| Crystal | Symmetry | System | Method | Remark | Result |
|---|---|---|---|---|---|
| SrAgO2 (strontium silver oxide) | P4/mmm | under uniaxial strain of +0.8% in the [001] direction | GGA-PBEsol | - | atomic volume 14.6 Å3/atom |
| Mg6SiO8 | Fm-3m | - | PET-OMat-S (machine-learned potential) | without LO-TO splitting | highest phonon wavenumber at q = 0 (without LO–TO splitting) 630 cm^-1 |